Simulation summary

optB88-vdW//rev-vdW-DF2 predicts that dissociation of adsorbed cyclo[C(C(CH₂)₂)CH(O)CHC(CH₂)CHCH] into cyclo[C(C(CH₂)₂)CH(O)CHC(CH)CHCH]* and H* on Ru(0001) (remark: not checked against measurements) has a reaction energy (each species adsorbed separately) of 0.55 eV.